First-principles data

[r²SCAN+rVV10] pristine Co(0001), C atom (in CO; bonded to O, and to 3 Co of the surface; one of 2 alike) of the adsorbed product of the step W(CO)5* → W(CO)4* + CO* (earlier: W(CO)6 dissociates at its bond to CO), coverage 1.19 × 10¹⁴ cm⁻² (remark: the product may have lower forms): bond length C-O = 1.18 Å, shortest bond length C-Co (to the surface) = 1.85 Å, longest bond length C-Co (to the surface) = 2.10 Å, height above the adsorbate-free surface's top heavy atom = 1.5 Å